At the DFT-r2SCAN level, Ta3Re [No. 225] shows a compression modulus of 250 GPa.

According to r2SCAN+U+rVV10, MgMnF4 [Pnc2] has a density of 3.68 g/cc and an E_hull (compound itself excluded from the hull) of 11 meV/atom.

At the DFT-PBE level, FeZrOF5 [Cmcm] shows a net magnetic moment μ of 0.0 Bohr magnetons per atom.

At the r2SCAN+rVV10 level, Na2SnO3 (disodium tin trioxide) [No. 15] shows an atomic volume of 12 Å³ per atom.